r²SCAN+rVV10 run on spinel CdCr2O4 (Fd-3m) (remark: the highest polar mode's) finished: TO phonon at Γ = 606 cm⁻¹
r²SCAN+D3 run on 1T-zirconium diselenide (remark: the highest polar mode's) finished: TO phonon at Γ = 252 cm⁻¹
HSE06 run on rock-salt CoO (Fm-3m) finished: TO phonon at Γ = 345 cm⁻¹ [measured: zone-centre TO phonon 347 cm⁻¹ (rock-salt, neutron scattering)]
r²SCAN0 run on Mg₃Al₂Si₃O₁₂ (Ia3̄d, cubic) (remark: the highest polar mode's) finished: TO phonon at Γ = 1008 cm⁻¹
vdW-DF2 run on delta-titanium nitride finished: TO phonon at Γ = 459 cm⁻¹
r2SCAN run on xenotime yttrium phosphate (I4₁/amd, tetragonal) (remark: the highest polar mode's) finished: TO phonon at Γ = 1057 cm⁻¹
PBE+D3 run on wurtzite ZnO (P63mc) (remark: the highest polar mode's) finished: TO phonon at Γ = 382 cm⁻¹ [measured: zone-centre TO phonon 378 cm⁻¹ (single crystal, A1, inelastic neutron scattering)]
PBE+D3 run on cubic tin telluride finished: TO phonon at Γ = 35.4 cm⁻¹ [measured: zone-centre TO phonon 3.2 meV, or 25.8 cm⁻¹ (rock salt, 4 K)]
PBE+D3 run on B1 manganese(II) oxide (remark: D3 may have made this false) finished: TO phonon at Γ = 151 cm⁻¹ [measured: zone-centre TO phonon 262 cm⁻¹ (main resonance of two-oscillator fit, IR reflectivity oscillator fit)]
B3LYP run on berndtite (tin disulfide) (P3̄m1, trigonal) (remark: it relaxed far from the starting structure; the highest polar mode's) finished: TO phonon at Γ = 340 cm⁻¹
r²SCANh run on wolframite-type magnesium tungstate (remark: the highest polar mode's) finished: TO phonon at Γ = 892 cm⁻¹
PBE+D3 run on coloradoite (mercury telluride) finished: TO phonon at Γ = 108 cm⁻¹ [measured: zone-centre TO phonon 116 cm⁻¹ (zincblende, 300 K)]
LDA run on HoPO₄ (holmium phosphate) (I4₁/amd, tetragonal) (remark: the highest polar mode's) finished: TO phonon at Γ = 1066 cm⁻¹
r²SCAN+U run on type-a potassium copper fluoride (remark: the highest polar mode's) finished: TO phonon at Γ = 496 cm⁻¹
r2SCAN run on NaNO₂ (sodium nitrite) (Imm2, orthorhombic) (remark: the highest polar mode's) finished: TO phonon at Γ = 1364 cm⁻¹
revTPSS run on B1 cadmium oxide finished: TO phonon at Γ = 268 cm⁻¹ [measured: zone-centre TO phonon 32.5 meV]